Computed values

wurtzite aluminium nitride in P6_3mc, No. 186, B-Mg pair (B_Al–Mg_Al), charge +1, spin 1, about Cs symmetry, nucleus: N with 3 Al at 1.89 to 1.92 Å, with the most spin | r²SCAN on HSE06 geometries | ¹⁴N NQCC: 5.51 MHz | N↑ − N↓ in the atom's Voronoi cell: 0.790 electrons